DFT results

Formula, Symmetry, Theory, Remark, Energy of mixing from BaAgO2 and BaAgS2 in the P4/mmm structure [meV/atom]
BaAgSO, Pmmm, HSEsol, doubtful: the cell and its end members may not have kept one structure, 207.3
Ba2Ag2S3O, Fmmm, DFT-PBEsol, doubtful: the cell and its end members may not have kept one structure, 83.85